DFT results

- CeOs2B2 (space group Fddd), compare: elements: PBE DFT-PBE atomic volume 14.99 Å^3/atom, energy of formation calculated with the PBE functional -0.463 eV per atom, largest local magnetic moment in PBE 0.00 μB